First-principles data

r2SCAN+rVV10 gives KAg2AsBr6 (#146) an electron density of states mass of 0.99 m_e, an effective density of conduction states at 300 K of 2.5e+19 per cm³, a distance to the next conduction band of 0.36 eV, a hole mass of 1.5 m_e, a hole density of states mass of 4.9 m_e and an effective density of valence states at 300 K of 2.7e+20 per cm³.